We ran r²SCAN on Pt₅Si₃Zr₂ (#36) and found that its average Bader charge of Zr is 1.82 e, its average Bader charge of Pt is -1.32 e and its average Bader charge of Si is 0.98 e. When C₉H₁₆O₅Si₂ (#15) is calculated with r²SCAN+rVV10, the average Bader charge of H is 0.05 e, the average Bader charge of Si is 3.23 e, the average Bader charge of C is 0.01 e and the average Bader charge of O is -1.47 e. When C₁₀H₈Br₂CdI₂N₂ (#14) is calculated with r²SCAN+rVV10, the average Bader charge of N is -1.33 e, the average Bader charge of H is 0.10 e, the average Bader charge of Cd is 1.03 e, the average Bader charge of C is 0.20 e, the average Bader charge of I is -0.53 e and the average Bader charge of Br is -0.06 e. We ran r²SCAN on CoCuNi₄ (#123) and found that its average Bader charge of Co is 0.15 e, its average Bader charge of Ni is -0.04 e and its average Bader charge of Cu is 0.03 e.